Simulation summary

Formula, Space group, Case, Theory, Result
BaIrO2, Cmcm, +1% biaxial strain in the (010) plane, HSE12s, density of states within about 0.2 eV of the Fermi energy 0.368 states/eV per atom; E_strain 1.917 meV/atom; avg. in-plane stress (+ = tension) 1.747 GPa
BaSrMg2Si2, P4mm, uniaxially strained by -1.2% along [100], MACE-MPA-0 (machine-learned potential), atomic volume 27.2 Å³ per atom